Computed values

IrPtPd₂Ge₄ [No. 6] | mBEEF (remark: doubtful: it includes the strain energy of another functional's geometry) | energy of mixing from IrPdGe2 and PtPdGe2 in the Pmn21 structure -3.620 meV/atom
Pt₇Ni₂(112̄0) [No. 162], 7.1 Å thick film | hybrid DFT (HSE06) (remark: doubtful) | work function 5.2 eV
Cs₂RbScF₆(110) [No. 225], 6.6 Å thick film | DFT (r2SCAN) | surface energy 0.3 J/m2
NbWCrMn [No. 216] | SOGGA | density of states within about 0.4 eV of the Fermi level 0.586 states/eV per atom
Cs2Li3Br5 [Cm] | hybrid DFT (HSE06) | lattice constant a 15.78 Å | lattice constant b 13.18 Å | lattice constant c 10.16 Å
Li₂RaGeTeSe₃ [No. 8] | DFT (r2SCAN) | computed band gap 1.5 eV
V₃W₆Cr₂, (110)-cut slab, around 8 Å in thickness, indices relative to the ordered structure's axes | PBEsol+DMFT | computed band gap 0.0 eV
TaNiGa [No. 157] | DFT (r2SCAN) | lattice constant a 6.293 Å | lattice constant c 3.687 Å
VW₂Si₆(001) [No. 21], 12.9 Å thick film | optB88-vdW | density of states within about 0.2 eV of the Fermi level 0.485 states/eV per atom
CaRh₂GaSi(100) [No. 107], 8.2 Å thick film | DFT (PBEsol) | work function 4.2 eV
TiRu₄Ge₃ [No. 139] | hybrid DFT (HSE06) (remark: doubtful: it includes the strain energy of another functional's geometry) | formation energy -0.7 eV/atom
Mg₂PdBi [No. 123], neutral palladium-on-bismuth antisite defect, supercell size: 32 atoms, reference: pure elements | DFT (PBEsol) (remark: doubtful) | formation energy -0.9 eV
L10 manganese aluminum, germanium dopant on an aluminum site, 1 of 16 replaced | PET-OMat-S (machine-learned potential) | substitution energy 0.4 eV
Na₂Li₂IrO₄(001) [No. 12], 12.0 Å thick film | DFT (r2SCAN) | net magnetic moment 0.1 μB/atom
MnAu₅In [No. 123] | DFT (r2SCAN) | lattice constant a 4.007 Å | lattice constant c 8.318 Å
Co₂NiAg [No. 123], iron dopant on a nickel site, 1 of 8 replaced | DFT (PBEsol) | substitution energy 0.0 eV
BaCuCrAs₂(100) [No. 119], 6.1 Å thick film | HISS (remark: doubtful: the cells may differ in a second way, such as a distortion that only some of them made, so their differences needn't come from the stated change) | net magnetic moment 0.6 μB/atom
GdRuSi(100) [No. 129], 4.2 Å thick film | v2-sregTM | density of states within about 0.2 eV of the Fermi level 1.046 states/eV per atom | spin polarisation near the Fermi level 0.76 % | largest spin moment on one atom 6.851 μB
MgY₂N [No. 194], neutral yttrium-on-magnesium antisite defect, supercell size: 32 atoms, reference: pure elements | optB88-vdW (remark: doubtful: it includes the strain energy of another functional's geometry) | formation energy 0.0 eV
Pb₄SnSe₄Te(010) [No. 8], 8.7 Å thick film | DFT (PBEsol) | surface energy 0.3 J/m2
Mg₂PtSn [No. 123], aluminum dopant on a platinum site, 1 of 8 replaced | MACE-MPA-0 (machine-learned potential) | substitution energy 1.7 eV
Sc3GaAl4N8 [Cm], Ti substituting for Sc (site 1 of 3), 1 in 6 | DFT (PBEsol) | substitution energy 1.3 eV
Sc4C2SSe [P-6m2], (11-20) surface, 6.9 Å film | DFT (PBEsol) | computed band gap 0.8 eV
MgAuSb(110) [No. 216], 11.4 Å thick film | hybrid DFT (HSE06) | work function 4.2 eV